DFT results

Within PBE, a (010)-oriented ordered PtGe0.5Si0.5 surface (P21/m) (d_slab = 5.5 Å) is found to have an average nearest-neighbor distance of 2.431 angstrom, an extent of the slab's atomic coordinates along the surface normal of 3.875 angstrom and a minimum interatomic distance of 2.383 angstrom. a (11-20)-oriented ordered Cd0.5Zn0.5S surface (P3m1) (d_slab = 5.9 Å) was studied in PBEsol, where its average nearest-neighbor distance equals 2.325 angstrom, its extent of the slab's atomic coordinates along the surface normal equals 4.391 angstrom and its minimum interatomic distance equals 2.241 angstrom. The (11-20) surface of Al2CS (R3m) (8.7 Å film) was studied in PBE, where its average nearest-neighbor distance equals 2.014 angstrom, its extent of the slab's atomic coordinates along the surface normal equals 7.383 angstrom and its minimum interatomic distance equals 1.844 angstrom. The (010) surface of HfZr2Ni3Al3 (Amm2) (17.8 Å film) was studied in PBE, where its average nearest-neighbor distance equals 2.563 angstrom, its extent of the slab's atomic coordinates along the surface normal equals 16.46 angstrom and its minimum interatomic distance equals 2.446 angstrom. Within r2SCAN+D3(BJ), an atomically thin sheet of CdCl2 (R-3m) (3 ML) is found to have an average nearest-neighbor distance of 2.643 angstrom, a thickness excluding van der Waals radii of 14.66 angstrom and an average interlayer spacing of 5.880 angstrom. Within PBEsol, a (100)-oriented Sc2O3 surface (C2/m) (d_slab = 16.9 Å) is found to have an average nearest-neighbor distance of 2.031 angstrom, an extent of the slab's atomic coordinates along the surface normal of 15.52 angstrom and a minimum interatomic distance of 1.985 angstrom. a (111)-oriented Ti3Sn surface (Pm-3m) (d_slab = 4.8 Å) was studied in PBE, where its average nearest-neighbor distance equals 2.759 angstrom, its extent of the slab's atomic coordinates along the surface normal equals 3.029 angstrom and its minimum interatomic distance equals 2.682 angstrom. Within PBEsol, a (010) thin film of FeNiB2 (thickness t ≈ 7 Å (ordered-cell indices), Pd substitution at the outermost Fe sites) is found to have an average nearest-neighbor distance of 1.917 angstrom, a thickness excluding van der Waals radii of 6.092 angstrom and a distance from a substituted site to the nearest host atom in the film of 2.114 angstrom. a (110)-oriented RuRhGa2 surface (Fm-3m) (d_slab = 6.3 Å) was studied in PBEsol, where its average nearest-neighbor distance equals 2.552 angstrom, its extent of the slab's atomic coordinates along the surface normal equals 4.377 angstrom and its minimum interatomic distance equals 2.513 angstrom. Within PBEsol, the (110) surface of HfTiNbN3 (I4mm) (6.6 Å film) is found to have an average nearest-neighbor distance of 2.092 angstrom, an extent of the slab's atomic coordinates along the surface normal of 4.648 angstrom and a minimum interatomic distance of 1.983 angstrom. Within PBEsol, a (100)-oriented epsilon-Cu3Sn surface (Pmmn) (d_slab = 6.4 Å) is found to have an average nearest-neighbor distance of 2.610 angstrom, an extent of the slab's atomic coordinates along the surface normal of 4.735 angstrom and a minimum interatomic distance of 2.531 angstrom. The (0001) surface of dhcp Al (P63/mmc) (16.5 Å film) was studied in r2SCAN, where its average nearest-neighbor distance equals 2.808 angstrom, its extent of the slab's atomic coordinates along the surface normal equals 14.10 angstrom and its minimum interatomic distance equals 2.808 angstrom. Within PBEsol, a (10-10)-oriented hcp Ni surface (P63/mmc) (d_slab = 4.2 Å) is found to have an average nearest-neighbor distance of 2.385 angstrom, an extent of the slab's atomic coordinates along the surface normal of 2.476 angstrom and a minimum interatomic distance of 2.385 angstrom. Within LDA, a (110)-oriented AgCdIn surface (Fmmm) (d_slab = 9.3 Å) is found to have an average nearest-neighbor distance of 2.789 angstrom, an extent of the slab's atomic coordinates along the surface normal of 7.817 angstrom and a minimum interatomic distance of 2.727 angstrom. Within PBE, the (10-10) surface of AuCuSn2 (P-3m1) (11.2 Å film) is found to have an average nearest-neighbor distance of 2.691 angstrom, an extent of the slab's atomic coordinates along the surface normal of 9.564 angstrom and a minimum interatomic distance of 2.661 angstrom. a (010)-oriented RuTeSe surface (Pmn21) (d_slab = 18.5 Å) was studied in PBEsol, where its average nearest-neighbor distance equals 2.478 angstrom, its extent of the slab's atomic coordinates along the surface normal equals 17.06 angstrom and its minimum interatomic distance equals 2.334 angstrom. a (001)-oriented MnP-type CrP surface (d_slab = 11.8 Å) was studied in PBEsol (remark: doubtful), where its average nearest-neighbor distance equals 2.278 angstrom, its extent of the slab's atomic coordinates along the surface normal equals 10.88 angstrom and its minimum interatomic distance equals 2.255 angstrom. a (111)-oriented vacancy-ordered double perovskite Cs2HfCl6 surface (d_slab = 11.9 Å) was studied in PBEsol, where its average nearest-neighbor distance equals 2.694 angstrom, its extent of the slab's atomic coordinates along the surface normal equals 8.809 angstrom and its minimum interatomic distance equals 2.428 angstrom. Within PBEsol, the (110) surface of zinc-blende GaBi (F-43m) (9.0 Å film) is found to have an average nearest-neighbor distance of 2.733 angstrom, an extent of the slab's atomic coordinates along the surface normal of 7.354 angstrom and a minimum interatomic distance of 2.723 angstrom. a (001)-oriented ZrGe2 surface (Cmcm) (d_slab = 3.8 Å) was studied in PBEsol, where its average nearest-neighbor distance equals 2.600 angstrom, its extent of the slab's atomic coordinates along the surface normal equals 2.251 angstrom and its minimum interatomic distance equals 2.495 angstrom. Within PBEsol, the (100) surface of gamma''-NbNi3 (I4/mmm) (7.2 Å film) is found to have an average nearest-neighbor distance of 2.467 angstrom, an extent of the slab's atomic coordinates along the surface normal of 5.366 angstrom and a minimum interatomic distance of 2.444 angstrom. Within PBE, a (001)-oriented Sr2CuO4 surface (I4/mmm) (d_slab = 12.4 Å) is found to have an average nearest-neighbor distance of 2.119 angstrom, an extent of the slab's atomic coordinates along the surface normal of 10.10 angstrom and a minimum interatomic distance of 1.946 angstrom. a (11-20)-oriented CdMgSSe surface (R3m) (d_slab = 8.4 Å) was studied in PBE, where its average nearest-neighbor distance equals 2.473 angstrom, its extent of the slab's atomic coordinates along the surface normal equals 6.763 angstrom and its minimum interatomic distance equals 2.391 angstrom. The (11-20) surface of Ti2CN (R-3m) (7.5 Å film) was studied in LDA, where its average nearest-neighbor distance equals 2.029 angstrom, its extent of the slab's atomic coordinates along the surface normal equals 6.012 angstrom and its minimum interatomic distance equals 1.971 angstrom. Within PBEsol, the (110) surface of AgCdSb (F-43m) (9.3 Å film) is found to have an average nearest-neighbor distance of 2.802 angstrom, an extent of the slab's atomic coordinates along the surface normal of 6.946 angstrom and a minimum interatomic distance of 2.744 angstrom. Within PBE, a (001)-oriented B20 CoSi surface (d_slab = 4.4 Å) is found to have an average nearest-neighbor distance of 2.289 angstrom, an extent of the slab's atomic coordinates along the surface normal of 2.842 angstrom and a minimum interatomic distance of 2.278 angstrom. An atomically thin sheet of MgSn2O3 (Cmc21) (2 ML) was studied in PBE+D3(BJ), where its average nearest-neighbor distance equals 2.067 angstrom, its thickness excluding van der Waals radii equals 18.00 angstrom and its average interlayer spacing equals 10.45 angstrom. Within PBE, a (110)-oriented MoGeSi surface (I4mm) (d_slab = 7.0 Å) is found to have an average nearest-neighbor distance of 2.575 angstrom, an extent of the slab's atomic coordinates along the surface normal of 4.932 angstrom and a minimum interatomic distance of 2.519 angstrom. Within PBEsol, a (100)-oriented Pd2PtCo3O6 surface (C2/m) (d_slab = 9.8 Å) is found to have an average nearest-neighbor distance of 1.897 angstrom, an extent of the slab's atomic coordinates along the surface normal of 8.507 angstrom and a minimum interatomic distance of 1.840 angstrom. Within PBE, the (11-20) surface of InAlSb2 (R3m) (9.1 Å film) is found to have an average nearest-neighbor distance of 2.732 angstrom, an extent of the slab's atomic coordinates along the surface normal of 7.738 angstrom and a minimum interatomic distance of 2.682 angstrom. The (110) surface of MoFePtNi (P4mm) (3.8 Å film) was studied in PBE, where its average nearest-neighbor distance equals 2.455 angstrom, its extent of the slab's atomic coordinates along the surface normal equals 1.940 angstrom and its minimum interatomic distance equals 2.359 angstrom. a (11-20)-oriented α-LiGaO2 surface (d_slab = 5.8 Å) was studied in PBEsol, where its average nearest-neighbor distance equals 1.913 angstrom, its extent of the slab's atomic coordinates along the surface normal equals 4.400 angstrom and its minimum interatomic distance equals 1.839 angstrom.